DFT results

- AlBN<sub>2</sub>(11-20) surface [P3m1, no. 156], 5.7 Å thick layer: GGA-PBEsol E<sub>vac</sub> − E<sub>VBM</sub> 5.13 eV
- skippenite (Bi2Se2Te) [R-3m], sheet, 2 layers: PBE+D3(BJ) E<sub>vac</sub> − E<sub>VBM</sub> 5.50 eV
- SiO<sub>2</sub>(110) surface [I-4, no. 82], 12.5 Å thick layer: AM05 E<sub>vac</sub> − E<sub>VBM</sub> 8.15 eV; vs experiment: SiO2 (amorphous): ionisation energy = 9.4 eV
- ZrTaSi<sub>4</sub>(110) surface [F222, no. 22], 4.3 Å thick layer: GGA-PBE calculated bandgap 0.00 eV